{"compound": "CdGa₂SnAs₄", "space_group": "I4̄, No. 82", "method": "r2SCAN", "density [g/cm³]": 5.49, "energy above competing phases [meV/atom]": 19, "cohesive energy [eV/atom]": 2.99}